Computed values

formula; system; theory; result
gaseous ScF2; name: scandium difluoride; ωB97X-D3(BJ); "centre-to-ligand Sc–F distance 1.840 Å; F–Sc–F valence angle 122 deg"
gaseous ScF3⁻; doublet, anion of: scandium trifluoride; ωB97X-D3(BJ); "centre-to-ligand Sc–F distance 1.905 Å; minimum F-Sc-F angle 113 deg; largest ∠F–Sc–F 114 deg"